Simulation summary

Formula & Symmetry & System & Functional & Remark & Defect formation energy [eV] \\
\hline
YC3O6H3 & R3m, rhombohedral & neutral hydrogen monovacancy, 26-atom cell, from the pure elements & PET-OMat-S (machine-learned potential) & - & 2.00 \\
AlCuMg14 & P-6m2, hexagonal & neutral magnesium monovacancy (next to 2 Cu and 10 Mg), 48-atom cell, from the pure elements & DFT (r2SCAN) & doubtful & 0.80 \\
ordered Zr0.75Ti0.25As & P3m1, trigonal & neutral titanium monovacancy, 32-atom cell, from the pure elements & r²SCAN+D3(BJ) & doubtful & 2.60 \\
Sc5CuZn4 & P4/mmm & neutral Sc vacancy (site 1 of 3), 40-atom cell, from the pure elements & r²SCAN+rVV10 & - & 2.26 \\
AlGa2Pd4Ca & R-3m, rhombohedral & neutral palladium monovacancy (14-fold site), 32-atom cell, from the pure elements & DFT (r2SCAN) & - & 1.68 \\
ScTe3 & - & neutral tellurium monovacancy (6-fold site) in a sheet, 32-atom cell, Sc-rich & DFT (PBEsol) & doubtful & -0.68 \\
ordered Ge0.875Si0.125 & Pm, monoclinic & neutral germanium monovacancy (site 4 of 7), 32-atom cell, Si-rich & optPBE-vdW & doubtful: it includes the strain energy of another functional's geometry & 1.91 \\
Al5Cu2 & R-3m, rhombohedral & neutral aluminum antisite on the copper site, 49-atom cell, Al-rich & r²SCAN+rVV10 & doubtful & 0.09 \\
InCrGaF6 & C2 & neutral Ga interstitial, 27-atom cell, from the pure elements & DFT (r2SCAN) & - & 1.35 \\
IrK2O4 & C2/m, monoclinic & neutral iridium monovacancy, 28-atom cell, from the pure elements & r²SCAN+D3(BJ)-ATM & doubtful: it includes the strain energy of another functional's geometry & 7.64 \\
InTl2RbBr4 & P2/m, monoclinic & neutral indium monovacancy, 32-atom cell, from the pure elements & DFT (PBEsol) & - & 0.76 \\
ordered Cd0.6Zn0.4Se0.2Te0.8 & R3m, rhombohedral & neutral tellurium monovacancy (site 3 of 4), 40-atom cell, from the pure elements & hybrid DFT (HSE06) & doubtful: it includes the strain energy of another functional's geometry & 3.13 \\
Sn2Co2CuAg3 & R-3m, rhombohedral & neutral tin monovacancy, 32-atom cell, from the pure elements & DFT (r2SCAN) & doubtful & 1.36 \\
AgPdV2S4 & P-3m1, trigonal & neutral palladium antisite on the silver site, 32-atom cell, from the pure elements & SCAN & doubtful: it includes the strain energy of another functional's geometry & -0.20 \\
Zr3Rh2AuAl3 & P-62m & neutral Al vacancy, 27-atom cell, from the pure elements & WC & doubtful: it includes the strain energy of another functional's geometry & 2.46 \\
Mo3TiTe8 & Cm, monoclinic & neutral titanium antisite on the molybdenum site (site 2 of 2), 24-atom cell, from the pure elements & rVV10 & - & -1.02 \\